Relaxed structures from a DFT study of a P vacancy near the interface of pseudomorphic In0.5Ga0.5P on GaAs(001)

They can include metastable forms and reference structures, such as a clean host or a free molecule. Learned potentials proposed many of the starting structures, and made any amorphous part.

A periodic cell (As48Ga76In20P47, charge +1), relaxed in r2SCAN:
191
Lattice="11.3359 0 0 0 11.3359 0 0 0 33.8213" pbc="T T T"
Ga 2.839 2.836 0.625
Ga 8.509 2.837 0.624
Ga 2.84 8.505 0.625
Ga 8.507 8.504 0.625
Ga 0.006 0.003 0.657
Ga 5.673 0.001 0.658
Ga 0.005 5.669 0.657
Ga 5.673 5.67 0.658
As 1.406 1.444 2.06
As 7.075 1.444 2.059
As 4.263 4.235 2.06
As 9.931 4.235 2.06
As 1.406 7.111 2.059
As 7.074 7.112 2.06
As 4.262 9.903 2.061
As 9.931 9.903 2.059
Ga 2.83 0.005 3.454
Ga 8.498 0.003 3.453
Ga 5.664 2.837 3.496
Ga 11.333 2.837 3.495
Ga 2.83 5.672 3.453
Ga 8.498 5.672 3.453
Ga 5.664 8.505 3.495
Ga 11.332 8.506 3.495
As 4.236 1.417 4.897
As 9.906 1.416 4.894
As 1.413 4.266 4.894
As 7.081 4.266 4.894
As 4.238 7.084 4.894
As 9.905 7.084 4.895
As 1.412 9.935 4.895
As 7.081 9.933 4.894
Ga 5.655 0.005 6.31
Ga 11.322 0.005 6.312
Ga 2.819 2.841 6.311
Ga 8.49 2.839 6.306
Ga 5.655 5.674 6.311
Ga 11.323 5.673 6.31
Ga 2.821 8.508 6.306
Ga 8.488 8.507 6.309
As 1.393 1.429 7.735
As 7.067 1.427 7.729
As 4.234 4.26 7.733
As 9.901 4.258 7.73
As 1.399 7.095 7.728
As 7.065 7.095 7.734
As 4.234 9.925 7.731
As 9.9 9.927 7.732
Ga 2.812 0.008 9.142
Ga 8.477 0.007 9.145
Ga 5.649 2.841 9.141
Ga 2.812 5.68 9.145
Ga 8.479 5.673 9.145
Ga 5.644 8.509 9.148
Ga 11.315 8.508 9.14
Ga 11.306 2.844 9.151
As 4.228 1.43 10.562
As 9.879 1.433 10.576
As 1.391 4.263 10.567
As 7.056 4.258 10.569
As 4.223 7.099 10.576
As 9.895 7.096 10.564
As 1.389 9.928 10.563
As 7.055 9.93 10.57
Ga 5.631 0.009 11.979
Ga 11.306 0.012 11.967
Ga 2.813 2.849 11.976
Ga 8.452 2.84 12
Ga 5.639 5.674 11.98
Ga 11.303 5.676 11.976
Ga 2.802 8.521 11.986
Ga 8.47 8.506 11.975
As 1.399 1.418 13.387
As 7.005 1.433 13.433
As 4.214 4.268 13.411
As 9.882 4.265 13.401
As 1.393 7.088 13.403
As 7.057 7.087 13.399
As 4.207 9.949 13.416
As 9.879 9.944 13.39
Ga 2.815 0.053 14.848
Ga 0.007 2.86 14.77
Ga 2.813 5.682 14.84
Ga 8.462 5.67 14.827
Ga 5.634 8.514 14.787
Ga 11.288 8.505 14.775
Ga 8.434 11.334 14.807
Ga 5.569 2.844 14.87
As 9.871 1.491 16.188
As 7.045 4.232 16.24
As 1.371 4.257 16.232
As 4.24 7.121 16.236
As 9.885 7.122 16.214
As 1.409 9.898 16.233
As 7.02 9.915 16.236
As 4.111 1.488 16.369
Ga 10.997 11.083 17.367
Ga 5.64 0.05 17.634
Ga 5.637 5.664 17.63
Ga 11.282 5.682 17.606
Ga 8.424 8.465 17.642
Ga 8.487 2.874 17.693
Ga 2.798 8.466 17.696
Ga 2.613 2.885 17.869
P 4.189 9.998 18.948
P 7.148 1.336 18.953
P 4.175 4.349 18.974
P 9.937 4.284 18.967
P 1.467 6.961 18.96
P 7.143 6.953 18.958
P 9.796 9.939 18.973
In 0.438 2.674 19.94
In 5.687 2.855 20.346
Ga 8.54 0.048 20.402
Ga 8.558 5.63 20.388
Ga 2.86 5.669 20.439
In 0.019 8.471 20.353
In 5.715 8.489 20.384
Ga 3.101 11.105 20.674
P 9.997 1.497 21.59
P 1.557 4.175 21.734
P 4.174 1.454 21.826
P 7.25 4.226 21.779
P 4.157 7.107 21.808
P 9.81 7.09 21.788
P 1.537 9.863 21.835
P 7.259 9.921 21.782
Ga 8.633 2.828 23.117
In 0 0.051 23.182
Ga 2.83 2.851 23.241
In 0.03 5.622 23.157
In 5.71 5.658 23.207
Ga 8.533 8.502 23.223
In 5.737 11.323 23.243
Ga 2.875 8.466 23.272
P 1.558 1.413 24.631
P 7.307 1.438 24.574
P 4.168 4.243 24.623
P 9.839 4.239 24.607
P 1.55 7.044 24.617
P 7.234 7.088 24.624
P 4.164 9.919 24.636
P 9.839 9.927 24.607
Ga 8.542 0 26.036
In 5.732 2.824 26.026
Ga 8.535 5.661 26.032
In 0.031 8.495 26.041
Ga 2.861 0.001 26.054
In 0.026 2.833 26.062
Ga 2.865 5.655 26.051
In 5.699 8.494 26.069
P 4.18 1.409 27.447
P 9.829 1.403 27.467
P 1.56 4.26 27.468
P 7.233 4.262 27.456
P 4.157 7.069 27.466
P 9.829 7.072 27.453
P 1.558 9.925 27.458
P 7.232 9.938 27.457
Ga 2.868 2.832 28.859
Ga 8.525 2.833 28.866
In 0.022 5.669 28.916
In 5.693 5.661 28.914
Ga 2.855 8.5 28.867
Ga 8.527 8.501 28.859
In 0.024 11.329 28.917
In 5.693 11.335 28.916
P 1.573 1.443 30.296
P 7.234 1.446 30.305
P 4.14 4.225 30.305
P 9.806 4.227 30.303
P 1.565 7.114 30.306
P 7.235 7.113 30.299
P 4.139 9.894 30.302
P 9.805 9.892 30.304
Ga 2.849 0 31.703
Ga 8.516 0 31.703
In 0.019 2.832 31.744
Ga 2.848 5.668 31.703
Ga 8.516 5.669 31.703
In 5.683 8.5 31.747
In 5.683 2.833 31.753
In 0.013 8.501 31.752
P 9.869 1.331 33.147
P 1.488 4.343 33.148
P 7.156 4.346 33.15
P 4.199 6.998 33.149
P 1.488 10.013 33.149
P 7.155 10.012 33.149
P 4.198 1.329 33.151
P 9.866 6.998 33.151

A periodic cell (As48Ga76In20P47, charge +3), relaxed in r2SCAN:
191
Lattice="11.3359 0 0 0 11.3359 0 0 0 33.8213" pbc="T T T"
Ga 2.844 2.829 0.614
Ga 8.513 2.83 0.612
Ga 0.01 5.663 0.647
Ga 5.679 5.664 0.647
Ga 2.844 8.498 0.614
Ga 8.511 8.498 0.614
Ga 0.011 11.333 0.647
Ga 5.678 11.331 0.647
As 7.075 1.441 2.05
As 4.265 4.232 2.049
As 9.933 4.232 2.05
As 9.933 9.9 2.049
As 1.407 1.441 2.05
As 1.407 7.109 2.05
As 7.075 7.109 2.051
As 4.264 9.9 2.05
Ga 2.833 5.667 3.45
Ga 8.501 5.667 3.45
Ga 8.501 11.335 3.449
Ga 2.833 0 3.45
Ga 0 2.833 3.492
Ga 5.667 2.833 3.492
Ga 5.667 8.501 3.492
Ga 11.335 8.502 3.492
As 4.234 1.418 4.887
As 9.904 1.417 4.884
As 1.411 4.266 4.885
As 7.079 4.266 4.886
As 4.236 7.085 4.885
As 9.903 7.085 4.886
As 1.411 9.935 4.886
As 7.079 9.934 4.886
Ga 5.655 0.004 6.317
Ga 11.322 0.005 6.318
Ga 2.819 2.84 6.317
Ga 8.489 2.837 6.312
Ga 5.655 5.673 6.318
Ga 11.323 5.672 6.317
Ga 2.821 8.507 6.312
Ga 8.488 8.505 6.315
As 1.389 1.433 7.73
As 7.063 1.43 7.724
As 4.229 4.263 7.728
As 9.897 4.261 7.725
As 1.395 7.099 7.724
As 7.061 7.098 7.73
As 4.23 9.929 7.726
As 9.896 9.931 7.727
Ga 2.809 0.01 9.155
Ga 8.475 0.009 9.16
Ga 5.645 2.843 9.155
Ga 11.304 2.845 9.165
Ga 2.81 5.681 9.16
Ga 8.477 5.673 9.159
Ga 5.642 8.51 9.162
Ga 11.312 8.51 9.154
As 4.222 1.434 10.562
As 9.873 1.437 10.576
As 1.386 4.267 10.567
As 7.05 4.261 10.569
As 4.218 7.104 10.576
As 9.89 7.101 10.563
As 1.384 9.933 10.563
As 7.049 9.935 10.571
Ga 5.626 0.012 11.999
Ga 11.302 0.016 11.985
Ga 8.446 2.843 12.019
Ga 2.808 2.851 11.995
Ga 5.634 5.675 11.999
Ga 11.299 5.681 11.993
Ga 2.799 8.525 12.004
Ga 8.466 8.509 11.992
As 1.394 1.421 13.393
As 6.998 1.439 13.438
As 4.209 4.271 13.415
As 9.877 4.268 13.403
As 1.389 7.092 13.405
As 7.051 7.091 13.402
As 9.873 9.948 13.393
As 4.2 9.956 13.422
Ga 8.428 0.002 14.824
Ga 0.003 2.866 14.788
Ga 8.457 5.671 14.843
Ga 5.629 8.517 14.803
Ga 11.285 8.508 14.791
Ga 2.812 0.059 14.871
Ga 5.559 2.844 14.894
Ga 2.807 5.684 14.859
As 9.866 1.494 16.191
As 7.04 4.235 16.244
As 1.371 4.258 16.237
As 4.237 7.123 16.241
As 9.881 7.124 16.216
As 1.407 9.898 16.238
As 7.016 9.918 16.24
As 4.098 1.498 16.384
Ga 10.981 11.074 17.367
Ga 5.634 0.054 17.647
Ga 5.631 5.664 17.645
Ga 11.281 5.686 17.616
Ga 8.482 2.875 17.707
Ga 2.797 8.467 17.712
Ga 8.418 8.463 17.656
Ga 2.581 2.879 17.909
P 7.147 1.336 18.957
P 4.169 4.347 18.975
P 9.931 4.29 18.968
P 1.467 6.959 18.964
P 7.141 6.95 18.962
P 9.791 9.934 18.977
P 4.193 9.994 18.954
In 0.427 2.694 19.957
Ga 8.538 0.047 20.413
In 5.684 2.857 20.353
Ga 8.556 5.63 20.398
In 0.019 8.467 20.363
In 5.718 8.485 20.393
Ga 2.864 5.668 20.45
Ga 3.114 11.087 20.694
P 10.002 1.494 21.589
P 1.562 4.176 21.742
P 4.175 1.452 21.829
P 7.251 4.223 21.781
P 4.16 7.105 21.813
P 9.81 7.088 21.791
P 1.537 9.855 21.842
P 7.262 9.918 21.786
Ga 8.636 2.825 23.119
In 0.004 0.048 23.186
Ga 2.831 2.846 23.248
In 0.031 5.622 23.162
In 5.712 5.654 23.211
Ga 8.534 8.499 23.23
In 5.739 11.321 23.247
Ga 2.877 8.461 23.28
P 1.561 1.407 24.634
P 7.313 1.432 24.573
P 4.171 4.239 24.625
P 9.842 4.235 24.608
P 1.553 7.038 24.621
P 7.237 7.082 24.626
P 4.168 9.915 24.637
P 9.844 9.924 24.607
In 5.736 2.819 26.023
Ga 8.538 5.655 26.033
In 0.034 8.492 26.039
Ga 8.546 11.33 26.037
In 0.029 2.829 26.061
Ga 2.868 5.648 26.053
In 5.702 8.49 26.067
Ga 2.865 11.332 26.055
P 4.185 1.405 27.445
P 9.833 1.399 27.465
P 1.564 4.252 27.468
P 7.238 4.254 27.455
P 4.161 7.064 27.464
P 9.834 7.068 27.45
P 1.562 9.918 27.457
P 7.237 9.931 27.456
Ga 2.873 2.824 28.855
Ga 8.529 2.826 28.863
In 0.026 5.664 28.909
In 5.697 5.655 28.907
Ga 2.86 8.493 28.863
Ga 8.532 8.494 28.855
In 0.028 11.323 28.91
In 5.698 11.328 28.909
P 1.577 1.434 30.293
P 7.239 1.438 30.302
P 4.144 4.221 30.301
P 9.811 4.224 30.299
P 1.57 7.105 30.302
P 7.24 7.105 30.294
P 4.143 9.891 30.297
P 9.81 9.888 30.3
In 0.023 2.826 31.732
In 5.687 2.826 31.741
Ga 2.853 5.661 31.697
Ga 8.52 5.662 31.696
In 0.018 8.495 31.741
In 5.688 8.494 31.735
Ga 2.854 11.328 31.697
Ga 8.521 11.329 31.697
P 4.203 1.325 33.145
P 9.874 1.327 33.141
P 1.49 4.337 33.143
P 7.159 4.339 33.144
P 4.204 6.994 33.142
P 9.87 6.994 33.144
P 1.491 10.006 33.144
P 7.158 10.005 33.143

A periodic cell (As48Ga76In20P47, charge +2, net moment 1 μB), relaxed in r2SCAN:
191
Lattice="11.3359 0 0 0 11.3359 0 0 0 33.8213" pbc="T T T"
Ga 2.832 2.826 0.615
Ga 8.501 2.827 0.617
Ga 11.334 5.66 0.648
Ga 2.833 8.494 0.617
Ga 8.5 8.495 0.616
Ga 5.666 11.329 0.65
Ga 5.667 5.662 0.65
Ga 11.334 11.329 0.65
As 1.401 1.438 2.054
As 7.068 1.438 2.054
As 4.257 4.228 2.053
As 9.926 4.228 2.054
As 1.4 7.105 2.054
As 7.069 7.106 2.054
As 4.257 9.896 2.055
As 9.925 9.896 2.054
Ga 2.832 5.671 3.45
Ga 2.831 0.004 3.451
Ga 8.5 0.004 3.45
Ga 5.666 2.838 3.492
Ga 11.335 2.837 3.492
Ga 8.5 5.672 3.451
Ga 5.666 8.506 3.493
Ga 11.334 8.506 3.493
As 4.239 1.421 4.889
As 9.908 1.42 4.889
As 1.416 4.269 4.888
As 7.083 4.27 4.89
As 4.24 7.088 4.889
As 9.907 7.088 4.89
As 1.414 9.939 4.892
As 7.083 9.937 4.889
Ga 5.664 0.015 6.314
Ga 11.331 0.017 6.319
Ga 8.499 2.849 6.312
Ga 2.831 2.851 6.313
Ga 5.665 5.684 6.317
Ga 11.333 5.683 6.314
Ga 2.831 8.517 6.311
Ga 8.498 8.517 6.313
As 1.407 1.446 7.733
As 7.076 1.439 7.727
As 4.244 4.273 7.731
As 9.912 4.272 7.728
As 1.409 7.107 7.727
As 7.077 7.109 7.732
As 4.245 9.939 7.729
As 9.91 9.94 7.731
Ga 2.829 0.027 9.152
Ga 8.493 0.026 9.156
Ga 5.665 2.859 9.151
Ga 11.33 2.869 9.161
Ga 2.829 5.697 9.156
Ga 8.501 5.695 9.155
Ga 5.664 8.53 9.158
Ga 11.331 8.526 9.151
As 9.91 1.45 10.568
As 4.244 1.451 10.566
As 1.405 4.297 10.58
As 7.078 4.279 10.565
As 4.241 7.122 10.572
As 9.914 7.12 10.572
As 1.407 9.948 10.563
As 7.074 9.951 10.578
Ga 5.654 0.038 11.997
Ga 11.324 0.027 11.985
Ga 2.826 2.869 11.984
Ga 8.5 2.873 11.991
Ga -0.001 5.727 12.013
Ga 5.668 5.706 11.982
Ga 2.829 8.548 11.996
Ga 8.501 8.538 11.998
As 1.417 1.437 13.393
As 7.091 1.442 13.406
As 4.235 4.301 13.393
As 9.915 4.296 13.406
As 7.083 7.116 13.402
As 1.4 7.176 13.44
As 4.225 9.975 13.423
As 9.91 9.966 13.418
Ga 11.314 2.83 14.786
Ga 5.678 2.888 14.779
Ga 2.842 5.747 14.812
Ga 8.508 5.715 14.837
Ga 5.661 8.544 14.797
Ga 2.781 0.026 14.866
Ga 8.501 0.03 14.861
Ga 11.334 8.62 14.894
As 4.274 1.445 16.23
As 1.361 4.301 16.186
As 7.069 4.279 16.216
As 9.931 7.144 16.244
As 4.251 7.166 16.237
As 7.064 9.925 16.241
As 9.922 1.471 16.252
As 1.355 10.07 16.395
Ga 3.127 3.215 17.377
Ga 8.496 2.888 17.646
Ga 5.72 5.759 17.614
Ga 5.701 0.037 17.67
Ga 11.299 5.69 17.667
Ga 2.785 8.529 17.674
Ga 8.513 8.542 17.675
Ga 11.31 0.257 17.907
P 7.183 1.338 18.958
P 9.92 4.264 18.97
P 4.279 4.421 18.978
P 1.469 6.995 18.959
P 7.199 7.005 18.962
P 4.2 10.001 18.95
P 9.853 10.027 18.981
In 0.144 2.396 19.96
In 5.704 2.813 20.353
Ga 2.786 5.628 20.407
Ga 8.547 5.613 20.397
In 5.676 8.444 20.389
In 11.309 8.483 20.358
Ga 8.497 11.306 20.444
Ga 3.073 11.062 20.679
P 1.489 4.023 21.597
P 9.844 1.426 21.724
P 4.149 1.428 21.801
P 7.224 4.216 21.79
P 4.102 7.048 21.79
P 9.802 7.06 21.792
P 7.202 9.862 21.806
P 1.514 9.833 21.852
In 0.018 5.523 23.089
In 11.305 0.003 23.217
Ga 2.786 2.81 23.198
Ga 8.543 2.806 23.186
In 5.667 5.632 23.209
Ga 8.506 8.457 23.232
In 5.69 11.286 23.245
Ga 2.837 8.417 23.27
P 1.534 1.386 24.627
P 7.232 1.398 24.609
P 4.115 4.205 24.599
P 9.814 4.213 24.609
P 1.506 6.97 24.583
P 7.2 7.05 24.628
P 4.124 9.876 24.634
P 9.801 9.88 24.624
In 5.667 2.799 26.035
Ga 2.829 5.617 26.038
Ga 8.509 5.632 26.033
In 0.003 8.434 26.025
Ga 2.828 11.302 26.05
Ga 8.506 11.301 26.045
In 0 2.804 26.059
In 5.671 8.466 26.068
P 7.198 4.23 27.448
P 1.524 9.88 27.443
P 4.136 1.375 27.456
P 9.8 1.375 27.462
P 1.532 4.229 27.469
P 4.125 7.035 27.454
P 9.8 7.039 27.458
P 7.201 9.905 27.465
Ga 2.837 2.804 28.862
Ga 8.497 2.808 28.857
In -0.001 5.642 28.914
In 5.669 5.638 28.904
Ga 2.831 8.471 28.856
Ga 8.504 8.475 28.859
In 0.001 11.297 28.902
In 5.667 11.312 28.914
P 1.545 1.413 30.294
P 7.213 1.423 30.303
P 4.118 4.203 30.301
P 9.781 4.203 30.299
P 1.545 7.09 30.303
P 7.212 7.088 30.296
P 4.114 9.87 30.297
P 9.784 9.87 30.302
In 0 2.814 31.735
In 5.668 2.819 31.744
Ga 2.834 5.651 31.697
Ga 8.5 5.651 31.696
In 0 8.486 31.744
In 5.668 8.485 31.738
Ga 2.833 11.316 31.696
Ga 8.502 11.32 31.698
P 4.186 1.315 33.145
P 9.855 1.316 33.145
P 1.473 4.327 33.142
P 7.143 4.33 33.147
P 4.187 6.984 33.145
P 9.854 6.984 33.145
P 1.475 9.997 33.147
P 7.141 9.997 33.144

A periodic cell (As48Ga76In20P47, charge +3), relaxed in HSE06:
191
Lattice="11.3359 0 0 0 11.3359 0 0 0 33.8213" pbc="T T T"
Ga 2.836 2.831 0.621
Ga 8.504 2.831 0.621
Ga 2.836 8.498 0.622
Ga 8.504 8.499 0.621
Ga 0.003 5.665 0.654
Ga 5.67 5.665 0.654
Ga 0.002 11.333 0.654
Ga 5.67 11.333 0.654
As 1.407 1.437 2.05
As 7.075 1.437 2.05
As 4.262 4.229 2.05
As 9.931 4.229 2.05
As 1.407 7.105 2.05
As 7.075 7.105 2.05
As 4.262 9.897 2.05
As 9.93 9.897 2.05
Ga 2.834 0.001 3.437
Ga 8.502 0 3.437
Ga 2.835 5.668 3.437
Ga 8.503 5.668 3.436
Ga 0.001 2.834 3.479
Ga 5.669 2.834 3.479
Ga 0 8.502 3.479
Ga 5.669 8.502 3.478
As 4.245 1.412 4.876
As 9.913 1.411 4.875
As 1.421 4.261 4.876
As 7.089 4.261 4.876
As 4.245 7.079 4.876
As 9.913 7.079 4.876
As 1.421 9.929 4.876
As 7.089 9.929 4.876
Ga 5.666 0.003 6.282
Ga 11.333 0.002 6.282
Ga 2.835 2.84 6.279
Ga 8.502 2.837 6.278
Ga -0.001 5.67 6.281
Ga 5.667 5.672 6.282
Ga 2.833 8.506 6.278
Ga 8.5 8.505 6.278
As 1.413 1.425 7.702
As 7.082 1.424 7.703
As 4.25 4.257 7.707
As 9.916 4.255 7.705
As 1.414 7.092 7.703
As 7.081 7.092 7.706
As 4.249 9.923 7.705
As 9.915 9.922 7.706
Ga 2.829 0.009 9.099
Ga 8.494 0.004 9.104
Ga 5.67 2.843 9.102
Ga 11.334 2.84 9.101
Ga 2.834 5.68 9.104
Ga 8.499 5.675 9.104
Ga 5.665 8.508 9.105
Ga 11.331 8.504 9.102
As 4.249 1.428 10.528
As 9.912 1.427 10.53
As 1.412 4.262 10.53
As 7.081 4.26 10.538
As 4.249 7.098 10.54
As 9.913 7.094 10.538
As 1.41 9.925 10.528
As 7.078 9.924 10.539
Ga 5.652 0.006 11.925
Ga 8.505 2.846 11.929
Ga 2.842 2.856 11.919
Ga 5.67 5.683 11.933
Ga 11.329 5.672 11.926
Ga 2.834 8.525 11.928
Ga 8.491 8.504 11.937
Ga 11.318 11.333 11.915
As 1.419 1.417 13.331
As 7.078 1.421 13.353
As 4.243 4.274 13.369
As 9.913 4.267 13.372
As 1.415 7.098 13.353
As 7.084 7.088 13.379
As 4.237 9.943 13.38
As 9.903 9.935 13.371
Ga 0.016 2.824 14.706
Ga 5.684 2.86 14.734
Ga 11.316 8.494 14.737
Ga 2.807 0.034 14.761
Ga 2.847 5.72 14.764
Ga 8.501 5.676 14.789
Ga 5.66 8.517 14.752
Ga 8.457 11.328 14.768
As 4.27 1.424 16.205
As 9.893 1.488 16.18
As 7.073 4.245 16.207
As 1.364 4.276 16.175
As 4.26 7.131 16.218
As 9.92 7.114 16.209
As 1.43 9.898 16.209
As 7.054 9.905 16.22
Ga 3.174 3.235 17.329
Ga 10.957 11.015 17.305
Ga 5.689 0.018 17.639
Ga 5.712 5.724 17.597
Ga 11.335 5.712 17.619
Ga 8.458 8.47 17.632
Ga 8.458 2.837 17.651
Ga 2.817 8.477 17.671
P 9.827 4.368 18.911
P 4.19 10.003 18.949
P 7.143 1.339 18.962
P 4.273 4.409 18.995
P 1.469 7 18.963
P 7.138 7.015 18.968
P 9.805 9.94 18.994
In 5.701 2.829 20.382
Ga 2.839 5.706 20.403
Ga 8.477 5.69 20.421
In 0.002 8.466 20.382
In 5.678 8.484 20.404
Ga 8.461 11.329 20.401
In 11.058 3.12 20.657
Ga 3.156 11.015 20.761
P 9.784 1.364 21.83
P 4.153 1.453 21.834
P 1.602 4.222 21.804
P 7.218 4.23 21.814
P 4.133 7.089 21.822
P 9.801 7.086 21.814
P 7.212 9.897 21.814
P 1.512 9.845 21.869
In 5.679 5.656 23.25
Ga 2.83 2.806 23.319
Ga 8.49 2.829 23.282
In 0.009 5.671 23.258
Ga 2.855 8.447 23.314
Ga 8.508 8.489 23.264
In 0.016 11.331 23.298
In 5.706 11.314 23.284
P 9.817 4.235 24.646
P 7.204 7.079 24.649
P 1.534 1.408 24.688
P 7.209 1.414 24.673
P 4.147 4.239 24.655
P 1.535 7.057 24.68
P 4.144 9.905 24.658
P 9.807 9.9 24.656
In 5.669 2.829 26.115
In 11.332 2.833 26.12
Ga 2.845 5.643 26.106
Ga 8.507 5.661 26.08
In -0.001 8.491 26.112
In 5.679 8.487 26.105
Ga 2.848 11.316 26.106
Ga 8.513 11.319 26.099
P 4.146 1.392 27.495
P 9.81 1.393 27.494
P 1.534 4.251 27.5
P 7.207 4.259 27.485
P 4.146 7.061 27.489
P 9.808 7.057 27.488
P 1.534 9.917 27.492
P 7.202 9.921 27.49
Ga 2.84 2.821 28.904
Ga 8.505 2.827 28.899
In 5.677 5.66 28.95
Ga 2.841 8.489 28.9
Ga 8.507 8.491 28.898
In 0.004 5.661 28.954
In 0.007 11.326 28.952
In 5.677 11.325 28.954
P 1.547 1.434 30.321
P 7.215 1.437 30.319
P 4.131 4.218 30.317
P 9.796 4.217 30.318
P 1.547 7.104 30.319
P 7.215 7.105 30.319
P 4.129 9.884 30.318
P 9.797 9.884 30.316
Ga 2.839 5.661 31.717
Ga 8.506 5.662 31.718
Ga 2.838 11.328 31.719
Ga 8.507 11.33 31.716
In 0.003 2.828 31.765
In 5.672 2.828 31.765
In 0.004 8.496 31.765
In 5.672 8.496 31.765
P 4.194 1.325 33.148
P 9.862 1.325 33.148
P 1.479 4.334 33.148
P 7.147 4.334 33.149
P 4.194 6.993 33.149
P 9.862 6.994 33.148
P 1.479 10.001 33.15
P 7.147 10.002 33.148

A periodic cell (As48Ga76In20P47, charge +2, net moment 1 μB), relaxed in HSE06:
191
Lattice="11.3359 0 0 0 11.3359 0 0 0 33.8213" pbc="T T T"
Ga 2.834 2.832 0.616
Ga 8.503 2.832 0.617
Ga 0 5.666 0.648
Ga 5.668 5.667 0.649
Ga 2.834 8.5 0.617
Ga 8.502 8.5 0.617
Ga 0 11.334 0.649
Ga 5.668 11.334 0.649
As 1.404 1.439 2.049
As 7.072 1.439 2.049
As 4.259 4.231 2.05
As 9.928 4.231 2.05
As 1.404 7.107 2.049
As 7.072 7.107 2.05
As 9.927 9.899 2.05
As 4.259 9.899 2.05
Ga 2.832 0.003 3.44
Ga 8.5 0.003 3.44
Ga 2.832 5.671 3.44
Ga 8.5 5.671 3.44
Ga 5.666 2.837 3.481
Ga 11.335 2.836 3.481
Ga 5.666 8.505 3.481
Ga 11.334 8.505 3.481
As 4.241 1.415 4.882
As 9.91 1.414 4.881
As 1.418 4.264 4.881
As 7.086 4.264 4.881
As 4.242 7.083 4.881
As 9.909 7.083 4.881
As 1.417 9.933 4.882
As 7.085 9.932 4.881
Ga 5.663 0.007 6.292
Ga 11.33 0.007 6.293
Ga 2.831 2.843 6.29
Ga 8.498 2.841 6.288
Ga 5.664 5.676 6.293
Ga 11.332 5.674 6.292
Ga 2.83 8.51 6.288
Ga 8.497 8.509 6.289
As 1.408 1.431 7.715
As 7.078 1.428 7.713
As 4.246 4.261 7.717
As 9.913 4.26 7.715
As 1.41 7.096 7.713
As 7.078 7.096 7.717
As 4.245 9.927 7.716
As 9.912 9.926 7.717
Ga 2.826 0.013 9.117
Ga 8.491 0.01 9.121
Ga 5.666 2.846 9.119
Ga 11.329 2.847 9.122
Ga 2.829 5.684 9.121
Ga 8.496 5.679 9.122
Ga 5.662 8.514 9.123
Ga 11.328 8.509 9.119
As 4.245 1.433 10.544
As 9.907 1.432 10.548
As 1.408 4.269 10.549
As 1.407 9.93 10.544
As 7.077 4.263 10.552
As 4.244 7.103 10.554
As 9.911 7.1 10.552
As 7.074 9.93 10.555
Ga 11.317 0.005 11.941
Ga 2.835 2.859 11.944
Ga 5.65 0.013 11.95
Ga 8.496 2.851 11.956
Ga 5.665 5.687 11.953
Ga 11.327 5.684 11.954
Ga 2.828 8.529 11.953
Ga 8.49 8.512 11.959
As 1.417 1.421 13.356
As 7.071 1.427 13.381
As 4.237 4.279 13.386
As 9.909 4.272 13.389
As 1.409 7.112 13.383
As 7.08 7.093 13.392
As 4.232 9.949 13.398
As 9.901 9.943 13.389
Ga 0.01 2.83 14.737
Ga 2.805 0.034 14.798
Ga 8.462 0 14.8
Ga 5.67 2.866 14.768
Ga 2.842 5.721 14.792
Ga 8.497 5.683 14.812
Ga 5.657 8.521 14.774
Ga 11.313 8.517 14.779
As 4.255 1.433 16.235
As 9.888 1.494 16.198
As 1.359 4.286 16.19
As 7.069 4.25 16.223
As 4.257 7.136 16.233
As 9.917 7.119 16.227
As 1.417 9.924 16.249
As 7.052 9.91 16.236
Ga 3.098 3.187 17.41
Ga 11.025 11.121 17.425
Ga 5.706 5.724 17.615
Ga 11.307 5.695 17.645
Ga 5.686 0.025 17.658
Ga 8.479 2.868 17.675
Ga 2.812 8.485 17.688
Ga 8.462 8.479 17.652
P 7.157 1.339 18.968
P 9.885 4.313 18.961
P 4.266 4.404 19.002
P 1.469 6.989 18.97
P 7.157 6.997 18.98
P 9.808 9.949 19.006
P 4.184 10.009 18.959
In 0.067 2.739 20.273
Ga 8.486 0.003 20.431
In 5.702 2.825 20.38
Ga 8.523 5.646 20.421
Ga 2.827 5.677 20.428
In 0.004 8.466 20.385
In 5.679 8.482 20.399
Ga 3.078 11.089 20.7
P 9.836 1.415 21.768
P 4.155 1.451 21.832
P 1.556 4.172 21.752
P 7.221 4.229 21.81
P 4.131 7.088 21.816
P 9.802 7.082 21.812
P 7.21 9.893 21.812
P 1.51 9.854 21.863
Ga 8.532 2.827 23.228
In 0.008 5.617 23.194
In 5.678 5.655 23.235
In 11.325 0.009 23.257
Ga 2.82 2.829 23.273
Ga 2.849 8.449 23.295
Ga 8.508 8.486 23.253
In 5.701 11.312 23.267
P 7.23 1.416 24.638
P 4.146 4.236 24.642
P 9.819 4.232 24.637
P 1.524 7.033 24.64
P 7.204 7.075 24.643
P 9.81 9.9 24.646
P 1.535 1.406 24.656
P 4.141 9.903 24.65
In 0.003 2.825 26.092
In 5.681 2.821 26.078
Ga 2.841 5.644 26.077
Ga 8.51 5.655 26.062
In 0.005 8.476 26.075
In 5.677 8.486 26.089
Ga 2.84 11.322 26.079
Ga 8.512 11.321 26.074
P 4.149 1.394 27.474
P 9.811 1.392 27.48
P 1.534 4.249 27.484
P 7.205 4.253 27.472
P 4.142 7.059 27.476
P 9.81 7.058 27.475
P 1.531 9.912 27.471
P 7.202 9.922 27.478
Ga 2.842 2.822 28.882
Ga 8.505 2.825 28.881
In 0.004 5.659 28.933
In 5.674 5.656 28.929
Ga 2.838 8.49 28.88
Ga 8.507 8.491 28.879
In 0.005 11.32 28.929
In 5.673 11.326 28.934
P 1.546 1.431 30.306
P 7.213 1.437 30.309
P 4.129 4.218 30.308
P 9.795 4.218 30.309
P 1.545 7.104 30.309
P 7.213 7.103 30.307
P 4.127 9.885 30.307
P 9.795 9.885 30.308
In 0.004 2.826 31.749
Ga 2.837 5.662 31.706
Ga 8.504 5.662 31.706
Ga 2.837 11.329 31.706
Ga 8.505 11.33 31.706
In 5.671 2.829 31.753
In 0.003 8.496 31.753
In 5.671 8.495 31.751
P 4.191 1.327 33.143
P 9.86 1.327 33.142
P 1.477 4.334 33.142
P 7.145 4.335 33.144
P 4.192 6.995 33.143
P 9.859 6.995 33.143
P 1.477 10.002 33.144
P 7.144 10.003 33.142
